{"formula": "FeNb2S4", "sg": "P-3m1, no. 164", "xc": "r²SCAN+rVV10", "plasma energy [eV]": 2.32, "Fermi velocity v_F (rms) [×10⁵ m/s]": 3.32, "figure of merit ρ_0λ [×10⁻¹⁶ Ω m²]": 31.6, "lowest free-carrier plasma energy [eV]": 0.30, "largest principal plasma frequency [eV]": 2.84, "product of resistivity and electron mean free path along the most favourable axis [×10⁻¹⁶ Ω m²]": 21.2}
{"formula": "WPdPt6", "sg": "P4/mmm, no. 123", "xc": "r²SCAN", "plasma energy [eV]": 4.41, "Fermi velocity v_F (rms) [×10⁵ m/s]": 3.93, "figure of merit ρ_0λ [×10⁻¹⁶ Ω m²]": 11.5, "lowest free-carrier plasma energy [eV]": 2.75, "largest principal plasma frequency [eV]": 5.03, "product of resistivity and electron mean free path along the most favourable axis [×10⁻¹⁶ Ω m²]": 9.26}
{"formula": "Mn6ZnP4", "sg": "P-6m2, no. 187", "xc": "r²SCAN", "plasma energy [eV]": 1.44, "Fermi velocity v_F (rms) [×10⁵ m/s]": 1.47, "figure of merit ρ_0λ [×10⁻¹⁶ Ω m²]": 37.6, "lowest free-carrier plasma energy [eV]": 1.19, "largest principal plasma frequency [eV]": 1.85, "product of resistivity and electron mean free path along the most favourable axis [×10⁻¹⁶ Ω m²]": 24.0}
{"formula": "Ca3Ni4Ge2", "sg": "C2/m, no. 12", "xc": "r²SCAN", "plasma energy [eV]": 3.73, "Fermi velocity v_F (rms) [×10⁵ m/s]": 4.37, "figure of merit ρ_0λ [×10⁻¹⁶ Ω m²]": 18.1, "lowest free-carrier plasma energy [eV]": 1.32, "largest principal plasma frequency [eV]": 5.71, "product of resistivity and electron mean free path along the most favourable axis [×10⁻¹⁶ Ω m²]": 8.99}
{"formula": "La2CuCdAs2O2", "sg": "P-4m2, no. 115", "xc": "r²SCAN", "plasma energy [eV]": 2.46, "Fermi velocity v_F (rms) [×10⁵ m/s]": 4.67, "figure of merit ρ_0λ [×10⁻¹⁶ Ω m²]": 38.5, "lowest free-carrier plasma energy [eV]": 0.58, "largest principal plasma frequency [eV]": 2.98, "product of resistivity and electron mean free path along the most favourable axis [×10⁻¹⁶ Ω m²]": 26.2}
{"formula": "HfFeP", "sg": "Pnma", "xc": "r²SCAN", "plasma energy [eV]": 2.13, "Fermi velocity v_F (rms) [×10⁵ m/s]": 2.60, "figure of merit ρ_0λ [×10⁻¹⁶ Ω m²]": 29.9, "lowest free-carrier plasma energy [eV]": 1.84, "largest principal plasma frequency [eV]": 2.33, "product of resistivity and electron mean free path along the most favourable axis [×10⁻¹⁶ Ω m²]": 25.8}
{"formula": "AgZnAl2", "sg": "P4mm, no. 99", "xc": "r²SCAN", "plasma energy [eV]": 9.03, "Fermi velocity v_F (rms) [×10⁵ m/s]": 11.6, "figure of merit ρ_0λ [×10⁻¹⁶ Ω m²]": 7.52, "lowest free-carrier plasma energy [eV]": 8.00, "largest principal plasma frequency [eV]": 9.50, "product of resistivity and electron mean free path along the most favourable axis [×10⁻¹⁶ Ω m²]": 6.86}
{"formula": "Sc3PdSi2", "sg": "Pnma, no. 62", "xc": "r²SCAN", "plasma energy [eV]": 1.68, "Fermi velocity v_F (rms) [×10⁵ m/s]": 2.07, "figure of merit ρ_0λ [×10⁻¹⁶ Ω m²]": 38.9, "lowest free-carrier plasma energy [eV]": 1.32, "largest principal plasma frequency [eV]": 2.22, "product of resistivity and electron mean free path along the most favourable axis [×10⁻¹⁶ Ω m²]": 23.6}
{"formula": "Sc6PdP2Se3", "sg": "C2/m, no. 12", "xc": "r²SCAN", "plasma energy [eV]": 2.64, "Fermi velocity v_F (rms) [×10⁵ m/s]": 3.25, "figure of merit ρ_0λ [×10⁻¹⁶ Ω m²]": 24.5, "lowest free-carrier plasma energy [eV]": 2.16, "largest principal plasma frequency [eV]": 3.03, "product of resistivity and electron mean free path along the most favourable axis [×10⁻¹⁶ Ω m²]": 20.8}
{"formula": "LaRh4B4", "sg": "P42/n, no. 86", "xc": "r²SCAN", "plasma energy [eV]": 2.33, "Fermi velocity v_F (rms) [×10⁵ m/s]": 3.08, "figure of merit ρ_0λ [×10⁻¹⁶ Ω m²]": 29.7, "lowest free-carrier plasma energy [eV]": 1.76, "largest principal plasma frequency [eV]": 3.19, "product of resistivity and electron mean free path along the most favourable axis [×10⁻¹⁶ Ω m²]": 17.8}
{"formula": "Nb2PdTe5", "sg": "C2/m, no. 12", "xc": "r²SCAN+rVV10", "plasma energy [eV]": 1.08, "Fermi velocity v_F (rms) [×10⁵ m/s]": 1.86, "figure of merit ρ_0λ [×10⁻¹⁶ Ω m²]": 88.0, "lowest free-carrier plasma energy [eV]": 0.89, "largest principal plasma frequency [eV]": 1.21, "product of resistivity and electron mean free path along the most favourable axis [×10⁻¹⁶ Ω m²]": 70.2}
{"formula": "Hf2RuPt5", "sg": "Pbam, no. 55", "xc": "r²SCAN", "plasma energy [eV]": 3.48, "Fermi velocity v_F (rms) [×10⁵ m/s]": 3.61, "figure of merit ρ_0λ [×10⁻¹⁶ Ω m²]": 16.6, "lowest free-carrier plasma energy [eV]": 3.29, "largest principal plasma frequency [eV]": 3.68, "product of resistivity and electron mean free path along the most favourable axis [×10⁻¹⁶ Ω m²]": 15.8}
{"formula": "BaTi4S8", "sg": "R-3m, no. 166", "xc": "r²SCAN", "plasma energy [eV]": 2.39, "Fermi velocity v_F (rms) [×10⁵ m/s]": 3.47, "figure of merit ρ_0λ [×10⁻¹⁶ Ω m²]": 30.6, "lowest free-carrier plasma energy [eV]": 0.44, "largest principal plasma frequency [eV]": 2.91, "product of resistivity and electron mean free path along the most favourable axis [×10⁻¹⁶ Ω m²]": 20.7}
{"formula": "NH4AgBr3", "sg": "P-4m2, no. 115", "xc": "r²SCAN", "plasma energy [eV]": 3.10, "Fermi velocity v_F (rms) [×10⁵ m/s]": 6.52, "figure of merit ρ_0λ [×10⁻¹⁶ Ω m²]": 33.8, "lowest free-carrier plasma energy [eV]": 3.06, "largest principal plasma frequency [eV]": 3.18, "product of resistivity and electron mean free path along the most favourable axis [×10⁻¹⁶ Ω m²]": 33.0}
{"formula": "IrB", "sg": "Cmcm", "xc": "r²SCAN", "plasma energy [eV]": 3.64, "Fermi velocity v_F (rms) [×10⁵ m/s]": 7.37, "figure of merit ρ_0λ [×10⁻¹⁶ Ω m²]": 29.4, "lowest free-carrier plasma energy [eV]": 2.81, "largest principal plasma frequency [eV]": 4.25, "product of resistivity and electron mean free path along the most favourable axis [×10⁻¹⁶ Ω m²]": 22.0}
{"formula": "SrAg2P2", "sg": "I4/mmm, no. 139", "xc": "r²SCAN", "plasma energy [eV]": 2.58, "Fermi velocity v_F (rms) [×10⁵ m/s]": 3.98, "figure of merit ρ_0λ [×10⁻¹⁶ Ω m²]": 34.8, "lowest free-carrier plasma energy [eV]": 2.19, "largest principal plasma frequency [eV]": 3.22, "product of resistivity and electron mean free path along the most favourable axis [×10⁻¹⁶ Ω m²]": 20.2}
{"formula": "Ca2ZnGa", "sg": "P4/mmm, no. 123", "xc": "r²SCAN", "plasma energy [eV]": 5.52, "Fermi velocity v_F (rms) [×10⁵ m/s]": 7.39, "figure of merit ρ_0λ [×10⁻¹⁶ Ω m²]": 12.8, "lowest free-carrier plasma energy [eV]": 4.86, "largest principal plasma frequency [eV]": 5.83, "product of resistivity and electron mean free path along the most favourable axis [×10⁻¹⁶ Ω m²]": 11.6}
{"formula": "Pd2PtZn", "sg": "P4/mmm", "xc": "r²SCAN", "plasma energy [eV]": 6.25, "Fermi velocity v_F (rms) [×10⁵ m/s]": 6.90, "figure of merit ρ_0λ [×10⁻¹⁶ Ω m²]": 9.41, "lowest free-carrier plasma energy [eV]": 5.04, "largest principal plasma frequency [eV]": 6.77, "product of resistivity and electron mean free path along the most favourable axis [×10⁻¹⁶ Ω m²]": 8.13}
{"formula": "ZrAu3", "sg": "Pmmn", "xc": "r²SCAN", "plasma energy [eV]": 4.35, "Fermi velocity v_F (rms) [×10⁵ m/s]": 5.25, "figure of merit ρ_0λ [×10⁻¹⁶ Ω m²]": 14.2, "lowest free-carrier plasma energy [eV]": 3.61, "largest principal plasma frequency [eV]": 5.27, "product of resistivity and electron mean free path along the most favourable axis [×10⁻¹⁶ Ω m²]": 9.65}
{"formula": "CaAgSn2", "sg": "Cmcm, no. 63", "xc": "r²SCAN", "plasma energy [eV]": 4.61, "Fermi velocity v_F (rms) [×10⁵ m/s]": 7.64, "figure of merit ρ_0λ [×10⁻¹⁶ Ω m²]": 19.0, "lowest free-carrier plasma energy [eV]": 3.81, "largest principal plasma frequency [eV]": 5.11, "product of resistivity and electron mean free path along the most favourable axis [×10⁻¹⁶ Ω m²]": 16.5}
{"formula": "Ta6Nb3Ru", "sg": "P21/m", "xc": "r²SCAN", "plasma energy [eV]": 4.40, "Fermi velocity v_F (rms) [×10⁵ m/s]": 3.47, "figure of merit ρ_0λ [×10⁻¹⁶ Ω m²]": 9.77, "lowest free-carrier plasma energy [eV]": 4.28, "largest principal plasma frequency [eV]": 4.63, "product of resistivity and electron mean free path along the most favourable axis [×10⁻¹⁶ Ω m²]": 8.79}
{"formula": "MgIn5", "sg": "Cmmm, no. 65", "xc": "r²SCAN", "plasma energy [eV]": 8.05, "Fermi velocity v_F (rms) [×10⁵ m/s]": 12.4, "figure of merit ρ_0λ [×10⁻¹⁶ Ω m²]": 10.0, "lowest free-carrier plasma energy [eV]": 7.41, "largest principal plasma frequency [eV]": 8.46, "product of resistivity and electron mean free path along the most favourable axis [×10⁻¹⁶ Ω m²]": 9.46}
{"formula": "CaHfBi2", "sg": "R-3m, no. 166", "xc": "r²SCAN+rVV10", "plasma energy [eV]": 2.47, "Fermi velocity v_F (rms) [×10⁵ m/s]": 6.07, "figure of merit ρ_0λ [×10⁻¹⁶ Ω m²]": 50.7, "lowest free-carrier plasma energy [eV]": 1.98, "largest principal plasma frequency [eV]": 2.68, "product of resistivity and electron mean free path along the most favourable axis [×10⁻¹⁶ Ω m²]": 43.7}
{"formula": "TiVW", "sg": "Imma", "xc": "r²SCAN", "plasma energy [eV]": 4.04, "Fermi velocity v_F (rms) [×10⁵ m/s]": 2.51, "figure of merit ρ_0λ [×10⁻¹⁶ Ω m²]": 8.94, "lowest free-carrier plasma energy [eV]": 3.66, "largest principal plasma frequency [eV]": 4.64, "product of resistivity and electron mean free path along the most favourable axis [×10⁻¹⁶ Ω m²]": 7.42}